GaAl2As3 (100) surface (I-4m2, No. 119), d_slab = 8.0 Å by LDA -> ionization potential 5.3 eV
PbSi2C3 (100) surface (Imm2, No. 44), d_slab = 9.8 Å by PBE+D3 -> ionization potential 5.0 eV
Sb2Se2Te, freestanding sheet by SCAN -> ionization potential 5.7 eV
CsSbO2 (001) surface (C2/c, No. 15), d_slab = 7.1 Å by HSE06@PBE -> ionization potential 5.1 eV
β-InGaO3 (100) surface, d_slab = 6.4 Å by PBEsol -> ionization potential 6.8 eV
InN (F-43m), (110) surface, 10.6 Å film by PBEsol -> ionization potential 5.3 eV
ordered GaTe0.5Se0.5 (R3m, No. 160), freestanding sheet, 1 layer thick by optB88-vdW (remark: doubtful) -> ionization potential 5.2 eV
NaGeNO (Pca21), (100) surface, 14.0 Å film by PBEsol -> ionization potential 5.6 eV